Calculated properties

compound	symmetry	system	functional	remark	ionization potential [eV]
AuCsH3 (100) surface	I4/mmm	12.5 Å film	HSEsol	-	5.91
SrS3	-	(100) film, about 13 Å thick, with O for the outermost S	HSE06	doubtful: the cells may differ in a second way, such as a distortion that only some of them made, so their differences needn't come from the stated change	5.29
α-yttrium fluorosulfide (100) surface	-	9.3 Å film	r²SCAN	-	5.73
Al2BP3 (100) surface	Imm2	9.0 Å film	r2SCAN+D3(BJ)	-	5.73
AuAsTe	C2/m	(001) surface, 6.6 Å film	r²SCAN	-	4.80
Ba3Lu2O6 (101) surface	I4/mmm	8.4 Å film	PBEsol	-	4.16
Br3CsZn (110) surface	C2/m	7.7 Å film	PBEsol	-	6.39
As2HfMg	-	(11-20)-oriented slab, about 8 Å thick (on the ordered crystal's own axes), with P for the outermost As	PBEsol	-	4.20